Computed values

amorphous In-Ga oxide (In:Ga = 1:5), Ga atom (bonded to 5 O; 3.87 Å from the defect) at interstitial H (charge -1; as a hydroxyl; nearest metals Ga at 2.6 Å, Ga at 2.6 Å, Ga at 2.7 Å, Ga at 2.8 Å and Ga at 3.0 Å); r²SCAN (remark: not checked against measurements; a learned potential made the glass; metals trap two of the electrons, and in HSE06 such forms are almost never as stable as charge +1; includes a lasting rearrangement of the glass; without the cell's charged background, about 0.2 eV higher per unit of positive charge; with the core hole its sign may differ); initial-state Ga 1s binding energy relative to the average for gallium in the defect-free film -0.22 eV; initial-state Ga 1s core-level binding energy shift relative to the same atom in the defect-free structure 0.11 eV